Computed values

## Zr₆AuSn (Pm-3), neutral Sn_Zr center, relative to the pure elements, supercell of 32 atoms
hybrid DFT (HSE06) results
remark: doubtful: it includes the strain energy of another functional's geometry
energy of formation: 0.23 eV

## γ-Cu₉Al₄, neutral V_Al center (11-fold site), supercell size: 52 atoms, chemical potential limit: Al-rich
optB86b-vdW results
remark: doubtful: it includes the strain energy of another functional's geometry
energy of formation: 2.11 eV

## Pb₅SnTe₆ (P2/m), neutral Pb_Te center (site 4 of 4), relative to the pure elements, supercell of 24 atoms
PET-OMAD-S (machine-learned potential) results
energy of formation: 1.70 eV

## Ti2Ta2CoAl7 (Imm2), neutral Ti vacancy (site 1 of 2), 24-atom cell, from the pure elements
hybrid DFT (HSE06) results
remark: doubtful: it includes the strain energy of another functional's geometry
energy of formation: 2.38 eV

## FeIr₂ (C2/c), neutral V_Ir center (next to 4 Fe and 8 Ir), supercell size: 48 atoms, chemical potential limit: Fe-rich
PET-OMat-S (machine-learned potential) results
energy of formation: 1.74 eV

## Hf₃TaRu₂ (P4/mmm), neutral V_Ta center, relative to the pure elements, supercell of 24 atoms
PET-OMat-S (machine-learned potential) results
energy of formation: 2.09 eV

## V₆RuPd (Pm-3), neutral vanadium on the ruthenium site, relative to the pure elements, supercell of 32 atoms
r2SCAN+D3(BJ) results
energy of formation: 1.06 eV

## ordered In₀.₄Al₀.₆N (C2), neutral V_N center (next to 2 Al), relative to the pure elements, supercell of 30 atoms
hybrid DFT (HSE06) results
remark: doubtful: it includes the strain energy of another functional's geometry
energy of formation: 3.67 eV

## MgZn₅S₅Se (Pm), neutral V_S center (site 3 of 5), relative to the pure elements, supercell of 24 atoms
r2SCAN+D4 results
energy of formation: 4.39 eV

## Hf2TaC2N (P3m1), neutral Hf vacancy (next to 3 C and 3 N), 54-atom cell, from the pure elements
DFT (r2SCAN) results
energy of formation: 4.36 eV

## Zr₂Ti₃NbN₆ (Pm), neutral V_Ti center (site 3 of 3), relative to the pure elements, supercell of 24 atoms
DFT (PBEsol) results
energy of formation: 3.89 eV

## Y₃Sc₂GaN₆ (Cm), neutral V_N center (next to 1 Sc and 5 Y), relative to the pure elements, supercell of 36 atoms
DFT (r2SCAN) results
energy of formation: 4.22 eV

## Ba₂AgCu (P-1), neutral V_Ba center (7-fold site), relative to the pure elements, supercell of 32 atoms
r2SCAN+SOC results
remark: doubtful: it includes the strain energy of another functional's geometry
energy of formation: 1.62 eV

## MgRuAs (Pnma), neutral V_As center, relative to the pure elements, supercell of 24 atoms
DFT (r2SCAN) results
energy of formation: 2.89 eV

## ordered PtSSe₀.₈Te₀.₂ (P3m1), neutral V_Pt center (site 5 of 5), relative to the pure elements, supercell of 45 atoms
rVV10 results
energy of formation: 2.79 eV

## ordered LaFeGe₀.₅Si₀.₅ (P4mm), neutral V_Fe center, relative to the pure elements, supercell of 24 atoms
DFT (r2SCAN) results
energy of formation: 0.47 eV